DFT results

Compound & Case & Theory & Remark & Core-level Ti 2p3/2 binding energy (from the Fermi level, calibrated to one measured line) [eV] \\
\hline
bare TiN(100) & surface Ti atom (bonded to 5 N, and to Zn of the adsorbate; level with the adsorbate-free surface's top heavy atom; one of 2 alike) beside the adsorbed product of the step ZnEt2 → ZnEt* + Et*, coverage 0.86 per nm² & PBEsol ΔSCF on r²SCAN+rVV10 geometries & its lab check passed, but had no case like this; its calibration, in a metal, may not carry over; the product may have lower forms & 454.69 \\
bare TiSi2 (001) substrate (C54 phase) & surface Ti atom (bonded to 8 Si, and to F of the adsorbate; 0.1 Å above the adsorbate-free surface's top heavy atom) beside reacted CF2 (split into CF (on Si and Ti) and F (on Ti)), at a coverage of 0.64/nm² & PBEsol ΔSCF on r²SCAN+rVV10 geometries & its lab check passed, but had no case like this; the thin slab distorts; the surface is metastable, as it has a lower form; its calibration, in a metal, may not carry over; other products may be lower & 454.49 \\